First-principles data

According to HSE06 hybrid DFT, KTlBr2 in No. 164 has a calculated energy gap of 3.96 eV.
According to DFT-LDA, Sn2ZrTiO6 in Pmm2 (on the lattice of Pb2ZrTiO6) has a calculated energy gap of 1.46 eV.
According to GGA-PBEsol, BaTi3O6 in No. 123 (at 3 GPa) has a calculated energy gap of 0.00 eV.
At the r2SCAN meta-GGA level, HfO2 (hafnium(IV) oxide) in No. 12 (-1.6% biaxial strain in the (100) plane) shows a calculated energy gap of 5.63 eV. As measured, unstrained HfO2 (phase not stated) has a band gap of 5.8 eV (approximate value).